Calculated properties

Calculations on Rb2Tl2Te2S (No. 12) with HSE06 yield a computed band gap with spin-orbit coupling of 0.00 eV.